- CsRbLiInCl6 [F-43m, No. 216]: PBEsol (remark: doubtful: the cell and its end members may not have kept one structure) ΔH_mix relative to Rb2LiInCl6 (Fm-3m) and Cs2LiInCl6 (Fm-3m) 0.777 meV per atom